We ran DFT-r2SCAN on the (001) surface plane of tetragonal La6SnBi in No. 123 (terminated by 2 La, with LaSn beneath) and found that its work function Φ is 2.91 eV. We ran DFT-r2SCAN on the (10-10) surface of Zr5Pt3 in P63/mcm (ending in Zr over Zr and Pt) and found that its work function Φ is 3.68 eV. When the (0001) surface of BaSn5 in P6/mmm (ending in half a plane of Ba over 2 Sn) is calculated with DFT-r2SCAN, the work function Φ is 1.67 eV. We ran DFT-r2SCAN on the (100) surface plane of tetragonal HfTaC2 in No. 123 (terminated by half a plane of HfC, with TaC beneath) and found that its work function Φ is 2.83 eV. When the (10-11) surface plane of hexagonal CeAuCd in No. 189 (Ce-terminated, with Cd beneath) is calculated with DFT-r2SCAN, the work function Φ is 2.78 eV. We ran DFT-r2SCAN on the (10-10) surface of ScMgAu2Si2 in P-6m2 (ending in 2 Au over 2 Si) and found that its work function Φ is 4.49 eV. We ran DFT-r2SCAN on the (011) surface plane of orthorhombic Ti2VIr in No. 40 (Ti-terminated, with TiVIr beneath) and found that its work function Φ is 3.49 eV. We ran DFT-r2SCAN on the (100) surface of Ca2Pd3GaSi4 in P-4m2 (ending in CaPdGaSi2 over CaPd2Si2) and found that its work function Φ is 4.09 eV. We ran DFT-r2SCAN on the (10-11) surface of Mg3FeAl9Si5 in P-62m (ending in Al over Al and MgSi) and found that its work function Φ is 3.87 eV. When the (0001) surface plane of hexagonal LaPdSn in No. 189 (Pd2Sn3-terminated, with La3Pd beneath) is calculated with DFT-r2SCAN, the work function Φ is 4.58 eV. We ran DFT-r2SCAN on the (001) surface plane of tetragonal TiAu in No. 123 (terminated by half a plane of Au, with Ti beneath) and found that its work function Φ is 4.32 eV. We ran DFT-r2SCAN on the (100) surface of URuSb2 in P4/nmm (ending in URuSb2 over URuSb2) and found that its work function Φ is 4.01 eV.